Calculations on Ga2Ni4Co2C in P4/mmm with r2SCAN yield a number of 4p electrons per gallium atom in filled states of 2.4, a gallium 4p band centre (filled states only, Fermi level at zero) of -4.25 eV, a number of 2p electrons per carbon atom in filled states of 3.4 and a carbon 2p band centre (filled states only, Fermi level at zero) of -6.23 eV.
Calculations on CaSnO2H2Br2 in P3m1 with r2SCAN yield a number of 1s electrons per hydrogen atom in filled states of 0.3, an occupied H 1s band center relative to the valence band maximum of -6.29 eV, a number of 4p electrons per bromine atom in filled states of 5.6 and an occupied Br 4p band center relative to the valence band maximum of -2.34 eV.
With r2SCAN, we obtain for Y6GeC2S3 in C2/m a number of 4d electrons per yttrium atom in filled states of 1.9, a number of 4s electrons per germanium atom in filled states of 1.3, a germanium 4s band centre (filled states only, Fermi level at zero) of -7.96 eV, a number of 4p electrons per germanium atom in filled states of 3.2, a germanium 4p band centre (filled states only, Fermi level at zero) of -1.35 eV and a number of 2p electrons per carbon atom in filled states of 3.4.
With r2SCAN, we obtain for BiScP2O8 in P-3m1 a number of 6s electrons per bismuth atom in filled states of 1.9, an occupied Bi 6s band center relative to the valence band maximum of -8.46 eV, a number of 6p electrons per bismuth atom in filled states of 1.1, an occupied Bi 6p band center relative to the valence band maximum of -3.79 eV, a number of 3d electrons per scandium atom in filled states of 1.1 and an occupied Sc 3d band center relative to the valence band maximum of -3.92 eV.